{"formula": "4H-SiC", "case": "Ag incorporated on the Si sublattice, hexagonal Si site, spin moment 2 μB in charge state -1 and 1 μB in charge state -2", "xc": "DFT (r2SCAN)", "remark": "the spin is unsure; such barriers missed their lab check, and real ones can be far lower", "Marcus electron-capture barrier, q = -1 [eV]": 0.45, "Marcus activation energy for hole capture by the defect in charge state -2 [eV]": 2.22}
{"formula": "NiSi", "sg": "Pnma, no. 62", "case": "self-supporting film (orientation (010), thickness 1.34 nm), 8 atomic layers thick, [001] transport direction, T = 300 K", "xc": "RPBE on rescaled r2SCAN geometries", "remark": "not checked against measurements", "conductance per unit width in the ballistic limit [G₀/nm]": 7.73, "area-specific ballistic conductance G_bal/A [×10¹⁵ S/m²]": 0.441, "area-normalized ballistic conductance relative to bulk": 0.901, "fraction of bulk conductivity at the same constant scattering time": 0.536}